First-principles data

Pd2Sn4Sb (R-3m), substitutional copper on the palladium site (CuPd), 1 of 8 replaced by DFT-HSE06 → density of states within about 0.4 eV of the Fermi energy 0.388 states/eV per atom
Zn2Ge2TeSe (Pm) by WC → density of states within about 0.4 eV of the Fermi energy 0.364 states/eV per atom, excess enthalpy over a mechanical mixture of P3m1 ZnGeTe and P3m1 ZnGeSe 9.258 meV/atom
rock-salt tantalum carbide, substitutional zirconium on the tantalum site (ZrTa), 1 of 27 replaced by TM → density of states within about 0.4 eV of the Fermi energy 0.304 states/eV per atom
Sc3CP (Cmcm), S substituting for C, 1 in 6 by MVS (remark: doubtful: the average over energy may be far from the value at the Fermi level itself, and can even change the other way) → density of states within about 0.4 eV of the Fermi energy 0.637 states/eV per atom
LaAg6Al6 (C2/m), neutral aluminum on the silver site (AlAg) (site 1 of 3), 26-atom host supercell by DFT-PBEsol → density of states within about 0.4 eV of the Fermi energy 0.329 states/eV per atom
MnRh2TeO8 (P2/m), neutral O vacancy (next to 2 Rh and 1 Te), 24-atom cell by DFT-PBEsol → density of states within about 0.4 eV of the Fermi energy 0.463 states/eV per atom, DOS spin polarization near E_F 9.79 %, net μ_spin per cell 4.277 μB, maximum spin magnetic moment on a single atom 2.153 μB
Hf2Nb2Ti3C7 (R-3m) by DFT-r2SCAN → density of states within about 0.4 eV of the Fermi energy 0.200 states/eV per atom
TiCu2Al (Fm-3m), Au substituting for Al, 1 in 8 by DFT-PBEsol → density of states within about 0.4 eV of the Fermi energy 0.396 states/eV per atom
MoPt3 (Pmmm), substitutional nickel on the platinum site (NiPt) (next to 4 Mo and 8 Pt), x_Ni = 16.7% by DFT-HSE06 → density of states within about 0.4 eV of the Fermi energy 0.565 states/eV per atom
Zr3NbAl12 (P4mm), substitutional tin on the aluminum site (SnAl) (site 2 of 8), 1 of 24 replaced by rev-vdW-DF2 → density of states within about 0.4 eV of the Fermi energy 0.326 states/eV per atom
V13Pd3 (Amm2), neutral V vacancy (site 4 of 7), 32-atom cell by DFT-PBEsol → density of states within about 0.4 eV of the Fermi energy 1.095 states/eV per atom
AgAl6 (R-3m), neutral Al vacancy (site 3 of 3), 28-atom cell by DFT-r2SCAN → density of states within about 0.4 eV of the Fermi energy 0.338 states/eV per atom
Au3Ag2In (P-6m2) by DFT-HSE06 → density of states within about 0.4 eV of the Fermi energy 0.247 states/eV per atom
Sc6PtTe2 (P31m), neutral vacancy on the tellurium sublattice (VTe), 27-atom host supercell by r²SCAN+SOC → density of states within about 0.4 eV of the Fermi energy 1.042 states/eV per atom
CaCu3Se3 (R-3), Sc substituting for Ca, 1 in 4 by r²SCAN+rVV10 → density of states within about 0.4 eV of the Fermi energy 0.550 states/eV per atom
UNi4In (F-43m), Cd substituting for In, 1 in 4 by DFT-HSE06 (remark: doubtful: the cells may be in different spin or electronic states, so their differences needn't come from the stated change) → density of states within about 0.4 eV of the Fermi energy 0.452 states/eV per atom, DOS spin polarization near E_F -12.44 %, net μ_spin per cell 11.36 μB, maximum spin magnetic moment on a single atom 0.964 μB
MoCuAl4 (I4/mmm), substitutional indium on the aluminum site (InAl), 1 of 16 replaced by BEEF-vdW → density of states within about 0.4 eV of the Fermi energy 0.185 states/eV per atom
CrSnO2 (R-3m) by DFT-r2SCAN → density of states within about 0.4 eV of the Fermi energy 0.116 states/eV per atom, DOS spin polarization near E_F -0.26 %, maximum spin magnetic moment on a single atom 2.631 μB
Pt6CuIn (P4/mmm), neutral platinum on the indium site (PtIn), 32-atom host supercell by OFR2 (remark: doubtful: the average over energy may be far from the value at the Fermi level itself, and can even change the other way) → density of states within about 0.4 eV of the Fermi energy 0.890 states/eV per atom
Ca2AgZn3Sn4 (C222), substitutional gallium on the tin site (GaSn) (site 2 of 3), 1 of 12 replaced by DFT-r2SCAN → density of states within about 0.4 eV of the Fermi energy 0.252 states/eV per atom
four-layer hexagonal barium ruthenate, substitutional cesium on the barium site (CsBa) (site 1 of 2), 1 of 8 replaced by DFT-r2SCAN → density of states within about 0.4 eV of the Fermi energy 0.603 states/eV per atom
ScTi2Al4 (I4/mmm), neutral vacancy on the titanium sublattice (VTi), 28-atom host supercell by DFT (LDA) → density of states within about 0.4 eV of the Fermi energy 0.907 states/eV per atom
Fe2AlSi (P4/mmm), substitutional copper on the iron site (CuFe), 1 of 16 replaced by DFT-HSE06 → density of states within about 0.4 eV of the Fermi energy 0.182 states/eV per atom
BaFe2Al9 (P6/mmm), neutral carbon at an interstitial site (C_i), 24-atom host supercell by DFT-r2SCAN → density of states within about 0.4 eV of the Fermi energy 0.345 states/eV per atom
W2PdPt5 (C222) by DFT-HSE06 → density of states within about 0.4 eV of the Fermi energy 0.427 states/eV per atom
UAu2Al2 (Cmme) by DFT-HSE06 (remark: not the ground state) → density of states within about 0.4 eV of the Fermi energy 0.469 states/eV per atom, DOS spin polarization near E_F 13.09 %, maximum spin magnetic moment on a single atom 2.798 μB
hafnium triselenide (P21/m), substitutional niobium on the hafnium site (NbHf), 1 of 8 replaced by optPBE-vdW → density of states within about 0.4 eV of the Fermi energy 0.185 states/eV per atom
Y2RhSi3 (P63/mmc), substitutional hafnium on the yttrium site (HfY) (next to 12 Si), 1 of 8 replaced by DFT-r2SCAN → density of states within about 0.4 eV of the Fermi energy 0.278 states/eV per atom
Co3Ga2Ge (Cmmm), neutral vacancy on the cobalt sublattice (VCo) (next to 6 Co, 4 Ga and 4 Ge), 24-atom host supercell by DFT-HSE06 → density of states within about 0.4 eV of the Fermi energy 0.248 states/eV per atom, DOS spin polarization near E_F -4.98 %, net μ_spin per cell 9.747 μB, maximum spin magnetic moment on a single atom 1.208 μB
A15 Mo3Al (Pm-3n), substitutional bismuth on the molybdenum site (BiMo), x_Bi = 16.7% by DFT-r2SCAN → density of states within about 0.4 eV of the Fermi energy 0.738 states/eV per atom
ZrNb5N6 (R32), neutral niobium on the zirconium site (NbZr), 48-atom host supercell by mBEEF → density of states within about 0.4 eV of the Fermi energy 0.273 states/eV per atom
Ta2Zn3Al3 (Pmmm), Ga substituting for Zn (next to 4 Al, 4 Ta and 4 Zn), 1 in 12 by DFT-PBEsol → density of states within about 0.4 eV of the Fermi energy 0.367 states/eV per atom